First-principles data

* substitutional W (for Al) at the NiAl(110)‖Ta(110) coincidence interface with bcc Ta, 0.70 nm² of interface per solute atom, supercell with 2:3 surface cells, rotation angle 0°, in-plane strains in Ta of 0.1% and 0.1%: r²SCAN (remark: not checked against measurements; an idealized interface, with no sites tried inside the Ta; the conductor would break within itself first) ΔE_seg^FS from substitutional bulk NiAl sites, solute on the Ta fracture surface (negative = bound) 2.06 eV
* Ta substituting for Ni at the Σ3 (112)[1-10] symmetric tilt grain boundary in CsCl-type NiAl, one solute atom per 0.80 nm²: r²SCAN (remark: not checked against measurements) free-surface segregation energy ΔE_seg^FS in NiAl, relative to the solute on a substitutional bulk site, with the solute where cleavage leaves it (negative = segregation favored) -0.69 eV
* Ni-site Co at the commensurate NiAl(110)/3C-SiC(111) heterointerface, Si-terminated on the SiC side, one impurity atom per 1.16 nm², near-coincidence match of 10:14 surface cells, in-plane rotation 10.9°, misfit accommodated by straining SiC 1.4% and -0.6%: r²SCAN (remark: not checked against measurements; an idealized interface, with no sites tried inside the SiC) E_seg,FS (substitutional site in bulk NiAl, solute on the NiAl fracture surface, negative if favourable) 0.04 eV